Simulation summary

- Cs2KB6O10Br (Cm, No. 8): G0W0@r²SCAN, before the exciton calculated G₀W₀ quasiparticle gap (excitonic effects neglected) 8.24 eV